Q: What does r2SCAN give for Co$_{16}$Nb$_{15}$TiGe$_{12}$Si$_{4}$ (space group I$\bar{4}$3m)?
A: The calculated band gap E$_{g}$ is 0.0 eV.

Task: estimate the r2SCAN+U result for Ba8Cu4(AsO4)7(PO4) (space group Pm).
Answer: calculated band gap E$_{g}$ 2.5 eV

Task: estimate the r2SCAN result for Sm2BiSb (space group P63mc) (no spin) (remark: 4f levels left out).
Answer: calculated band gap E$_{g}$ 0.0 eV

Q: What does DD-r2SCANH with spin-orbit coupling give for Nb$_{8}$SrO$_{14}$ (space group Pbam)?
A: The calculated band gap E$_{g}$ is 0.9 eV.

Task: estimate the HSE06 result for NpPaLu$_{2}$O$_{8}$ (space group I$\bar{4}$m2).
Answer: calculated band gap E$_{g}$ 2.9 eV

Q: What does HSE06 give for Ba$_{2}$PO$_{4}$I (space group P2$_{1}$/c)?
A: The calculated band gap E$_{g}$ is 5.5 eV.

Task: estimate the DD-RSH-CAM with spin-orbit coupling result for CaSnP$_{2}$O$_{8}$ (space group C2/m).
Answer: calculated band gap E$_{g}$ 8.0 eV

Task: estimate the HSE06 result for copper(II) metavanadate (CuV$_{2}$O$_{6}$) (space group Pbam).
Answer: calculated band gap E$_{g}$ 3.5 eV

Task: estimate the r2SCANh result for Ta$_{3}$AgLu$_{12}$O$_{28}$ (space group P2).
Answer: calculated band gap E$_{g}$ 1.3 eV

Task: estimate the r2SCAN result for rhodium monosilicide (RhSi) (space group Pnma).
Answer: calculated band gap E$_{g}$ 0.0 eV

Task: estimate the r2SCAN result for Ir$_{7}$Yb$_{4}$As$_{6}$ (space group Im$\bar{3}$m).
Answer: calculated band gap E$_{g}$ 0.0 eV

Q: What does HSE06 give for C-type scandium sesquioxide?
A: The calculated band gap E$_{g}$ is 5.7 eV.
In experiments on it, the band gap is 6.0 eV (approximate).

Task: estimate the r2SCAN+rVV10 result for WMgN$_{2}$ (space group R$\bar{3}$m).
Answer: calculated band gap E$_{g}$ 0.0 eV

Task: estimate the HSE06 result for Cu3MgCdIn3Si4S16 (space group P-4).
Answer: calculated band gap E$_{g}$ 2.7 eV

Task: estimate the HSE06 result for BiHg$_{2}$K$_{12}$Te$_{5}$ (space group R$\bar{3}$m).
Answer: calculated band gap E$_{g}$ 1.0 eV

Q: What does GW (G₀W₀@r2SCAN) give for TiCa$_{4}$N$_{4}$ (space group P$\bar{1}$) (start: r²SCAN)?
A: The calculated band gap E$_{g}$ is 2.6 eV.